Computed values

crystal; symmetry; method; result
stannite Cu2HgGeS4; I-42m; PBEsol+D3(BJ); theoretical ε(lowest unoccupied) − ε(highest occupied) 0.176 eV
tavorite-type VPO4F; -; DFT-HSE06; "theoretical ε(lowest unoccupied) − ε(highest occupied) 2.866 eV; maximum local spin moment 0.999 μ_B"
In4Al3As4Sb3; R3m; DFT-HSE06; theoretical ε(lowest unoccupied) − ε(highest occupied) 0.051 eV
In2GaPSb2; I-4m2; WC; theoretical ε(lowest unoccupied) − ε(highest occupied) 0.000 eV